{"formula": "NaLiAgSn", "sg": "F-43m", "xc": "linear response in PBEsol", "λep": 0.36}
{"formula": "Hg3Se2Br2", "sg": "P-4m2, tetragonal", "xc": "r2SCAN+rVV10, averaged at 300 K", "average effective mass of holes [m₀]": 0.77}
{"formula": "ScReGe2", "sg": "Pbam, orthorhombic", "xc": "r²SCAN", "volume per atom [Å³/atom]": 16.6}
{"formula": "Rb2TlInF6", "sg": "I4/m", "xc": "r2SCAN+rVV10", "formation energy [eV/atom]": -2.77}
{"formula": "LiBeB2N3", "sg": "Cm, monoclinic", "xc": "r²SCAN", "optical dielectric constant calculated with r2SCAN": 3.71}
{"formula": "Mg4ReN5", "sg": "I4/m, tetragonal", "xc": "r2SCAN+rVV10, averaged at 300 K", "average effective mass of holes [m₀]": 0.54}
{"formula": "SrAg", "sg": "Cmcm", "xc": "phonons alone in PBEsol, at 300 K", "electron mean free path at 300 K [nm]": 15.3}
{"formula": "BaLaCuS3", "sg": "P21/m, monoclinic", "xc": "r²SCAN", "formation energy [eV/atom]": -1.96}
{"formula": "Lu2PdO4", "sg": "Cmce, orthorhombic", "xc": "r²SCAN", "phonon thermal conductivity κph in the direction where it is highest, from the Boltzmann equation with r2SCAN at 300 K [W/(m·K)]": 18.83, "phonon MFP at 50% of cumulative κL at 300 K from the Boltzmann transport equation with r2SCAN [nm]": 40.8, "isotropic average of the lattice thermal conductivity tensor at 300 K without isotopic disorder (phonon Boltzmann equation, r2SCAN meta-GGA) [W/(m·K)]": 14.66, "four-phonon contribution to the total scattering rate of heat-carrying phonons at 300 K (BTE, r2SCAN) [%]": 3}
{"formula": "BaMg2Se3", "sg": "Cmc21", "xc": "r²SCAN", "volume per atom [Å³/atom]": 31.5}
{"formula": "ZrIn2", "sg": "Cmmm, orthorhombic", "xc": "r²SCAN", "volume per atom [Å³/atom]": 22.2}
{"formula": "Cs4ThO4", "sg": "C2/m", "xc": "r²SCAN", "volume per atom [Å³/atom]": 34.2}
{"formula": "beta-stannous selenide", "sg": "Cmcm, orthorhombic", "xc": "r²SCAN", "me* [m₀]": 0.19}
{"formula": "Cr4Se3S3", "sg": "R3", "xc": "r²SCAN", "calculated band gap [eV]": 0.67}
{"formula": "CaRuSn", "sg": "P4/nmm", "xc": "r2SCAN+rVV10", "volume per atom [Å³/atom]": 23.4}
{"formula": "SrHgGeSe4", "sg": "Ama2, orthorhombic", "xc": "G₀W₀@r2SCAN (with r2SCAN's spin-orbit coupling added)", "minimum vertical band gap from one-shot GW with spin-orbit coupling [eV]": 2.30, "calculated energy difference between the lowest direct and fundamental quasiparticle gaps (G₀W₀ including spin–orbit coupling) [eV]": 0.00}
{"formula": "Ca5Au2Cd", "sg": "I4/mcm, tetragonal", "xc": "r2SCAN+rVV10", "largest principal value of the plasma frequency tensor [eV]": 3.26, "difference between the maximum and minimum plasma frequencies [eV]": 0.33}
{"formula": "CsCdSb", "sg": "P-6m2, hexagonal", "xc": "r2SCAN+rVV10", "volume per atom [Å³/atom]": 39.7}
{"formula": "ThSbSe", "sg": "P4/nmm, tetragonal", "xc": "r²SCAN", "formation energy [eV/atom]": -1.45}
{"formula": "wurtzite gallium monoarsenide", "expt.": "GaAs (sphalerite, F-43m): band gap 1.42 eV (298 K); GaAs (zincblende, F-43m): density 5.32 g/cm³ (300 K)", "xc": "HSE", "calculated minimum direct band gap [eV]": 1.29, "theoretical density [g/cc]": 5.23, "formation energy with respect to competing phases [meV/atom]": 11}
{"formula": "La3Rh2P", "sg": "Cmmm, orthorhombic", "xc": "r²SCAN", "volume per atom [Å³/atom]": 25.5}
{"formula": "La2Cu2O2SeS", "sg": "P4mm, tetragonal", "xc": "HSE", "volume per atom [Å³/atom]": 17.6}
{"formula": "potassium isocyanate", "sg": "R3m, rhombohedral", "xc": "r2SCAN, of the electrons alone, at long wavelengths", "real part of the refractive index": 1.417, "Δn": 0.212}
{"formula": "KAu5Cd4", "sg": "P4/mmm", "xc": "r²SCAN", "formation energy [eV/atom]": -0.19}
{"formula": "TcP2", "sg": "Pnnm, orthorhombic", "xc": "r²SCAN", "formation energy [eV/atom]": -0.45}
{"formula": "CsCu3S2", "sg": "P-3m1, trigonal", "xc": "r2SCAN+rVV10", "maximum Brillouin figure of merit n⁷p²/(ρv) [10⁻⁹ m² s/kg]": 2612.2, "pressure coefficient of the mean refractive index [10⁻³ per GPa]": 62.31, "stress-optical constant C_max [per TPa]": 60.5, "maximum acousto-optical figure of merit n⁶p²/(ρv³) for longitudinal sound waves [10⁻¹⁵ s³/kg]": 198.77}
{"formula": "WB2O6", "sg": "Cm", "xc": "at 0 K, PBEsol", "maximum rij^S [pm/V]": 17.63, "largest n³r at constant strain [pm/V]": 90.8, "maximum ratio of clamped n³r to the dielectric constant in the field direction [pm/V]": 16.22}
{"formula": "silicon(IV) selenide", "sg": "Pna21, orthorhombic", "xc": "r2SCAN+rVV10", "me* [m₀]": 0.78}
{"formula": "LiCuS", "sg": "Cmcm, orthorhombic", "xc": "r2SCAN+D4", "theoretical density [g/cc]": 3.40}
{"formula": "chalcopyrite CaGeN2", "xc": "DD-RSH-CAM with spin-orbit coupling", "calculated band gap [eV]": 4.51}
{"formula": "Rb2ThO3", "sg": "C2/m, monoclinic", "expt.": "Rb2ThO3 (rhombohedral): density 6.24 g/cm³ (X-ray density, X-ray diffraction)", "xc": "r²SCAN", "theoretical density [g/cc]": 6.16, "formation energy with respect to competing phases [meV/atom]": -72, "atomisation energy per atom [eV/atom]": 5.41}
{"formula": "Ni4Zn3Ge", "sg": "Im-3m, cubic", "xc": "r²SCAN", "net magnetization [μB per atom]": 0.00}